Simulation summary

hybrid DFT (HSE06) gives NaAuO2 (sodium aurate) (No. 63) a lattice thermal conductivity in its best direction at 300 K by the Boltzmann equation in HSE06 of 34.48 W/(m K).
DFT (r2SCAN) predicts that Ag3Ge5P6 (No. 217) has a shear modulus of 41 GPa and a Young's modulus of 103 GPa.
DFT (r2SCAN) predicts that MoNb4Si2P (No. 140) has a bulk modulus of 217 GPa.
r2SCAN+U predicts that titanium oxide (Ti4O5) (No. 87) has a net magnetic moment of 0.00 μB/atom.
r2SCAN+U predicts that NiSnB2O6(10-14) (No. 148) has a surface energy of 1.05 J/m2.
r2SCAN+rVV10 gives XeF2 (xenon(II) fluoride) (No. 139) a volume of 20.1 Å³/atom.
r2SCAN+rVV10 gives Sn2NiTl2Cs2Te9 (No. 69) a shear modulus of 12 GPa and a Young's modulus of 31 GPa.
DFT (r2SCAN) gives Ti3Ta2Ge3 (P63/mcm) a rise of the highest Raman-active line for 1% of linear compression of 15.9 cm⁻¹.
DFT (r2SCAN) predicts that calcium scandium oxide (CaSc4O6) (No. 63) has a bulk modulus of 162 GPa.
DFT (r2SCAN) gives LaOSe (No. 142) a shear modulus of 41 GPa and a Young's modulus of 107 GPa.
DFT (r2SCAN) gives Mg3BeS4 (P-43m) a bulk modulus of 67 GPa.
isotropic Eliashberg theory in PBEsol gives Nb2CaCN2 (No. 194) a superconducting temperature by isotropic Eliashberg theory of 3.2 K.
DFT (r2SCAN) predicts that the (112) surface of CoZn (C2221) has a surface energy of 1.80 J/m2.
DFT (r2SCAN) gives HfTa2Nb5 intermetallic (No. 160) a formation energy of 0.03 eV/atom.
DFT (r2SCAN) gives Ca3C6P2 (P-3m1) a density of 2.36 g/cm³, a cohesive energy of 5.87 eV/atom and a states at Fermi level of 0.383 per eV per atom.
DFT (r2SCAN) gives copper aluminum tin sulfide (Cu13Al2SnS16) (No. 25) a width of the clear window above the lowest plasmon of 0.18 eV, a width of the hyperbolic range of photon energy of 0.00 eV, a chroma C* of 11, a lightness L* of 34, a redness a* of 7 and a yellowness b* of -8.